First-principles data

compound & symmetry & case & theory & remark & result \\
\hline
wurtzite gallium nitride & - & V_{Ga} center, charge -1, spin 1, about Cs symmetry, nucleus: Ga with 4 N at 1.92 to 1.95 Å, 1.93 Å from the atom with the most spin, mean of 2 alike & DD-PBE0 on HSE06 geometries & the sign means little, as η is near 1 & ⁶⁹Ga quadrupole coupling constant -10.1 MHz \\
monoclinic gallium oxide & - & Cr_{Ga} center, charge 0, spin 3/2, on the Ga site with 6 O at a mean 2.00 Å, about Cs symmetry, nucleus: Ga with 4 O at 1.83 to 1.87 Å, 3.34 Å from the atom with the most spin, mean of 2 alike & PBEsol on HSE06 geometries & - & ⁶⁹Ga quadrupole coupling constant 15.3 MHz; Voronoi spin population of the atom 0.004 electrons \\
IGZO & P2/m & N_{O} center, Ga and Zn ordered in rows, charge +1, spin 1, on the O site with 2 Ga and 2 Zn at a mean 1.99 Å, about Cs symmetry, nucleus: Ga with 4 O at 1.84 to 1.88 Å, 2.67 Å from the atom with the most spin & PBEsol on HSE06 geometries & this charge is never the stable one & ⁶⁹Ga quadrupole coupling constant -8.25 MHz; Voronoi spin population of the atom 0.002 electrons \\